crystal; case; theory; result
otherwise H-terminated Ge(001)-(2×1); reaction GeH4(g) → GeH3* + H* (dissociative adsorption) at the two atoms of one dimer (bare Ge and bare Ge), 2.56 nm² cell; r2SCAN+rVV10; "length of the new Ge-Ge bond in the product 2.42 Å; length of the new H-Ge bond in the product 1.54 Å"
Si(001)-(2×1)-Cl surface; "reaction GeH4(g) + Cl* → GeH3* + HCl(g) (exchange with a surface group; the two bonds swap partners) at a surface Ge atom next to Ge, 2.36 nm² cell"; r2SCAN+rVV10; length of the new Ge-Ge bond in the product 2.43 Å